compound	system	theory	effective coordination number of Fe	mean bond length of Fe [Å]	effective coordination number of Zr	mean bond length of Zr [Å]	effective coordination number of O	mean bond length of O [Å]
O-deficient, Fe-doped monoclinic ZrO2 (P21/c), 6.25% of cation sites holding Fe and 1.56% of O sites empty for charge neutrality	zero pressure, one Zr30Fe2O63 SQS	r2SCAN+rVV10	5.4	2.037	6.6	2.137	3.4	2.132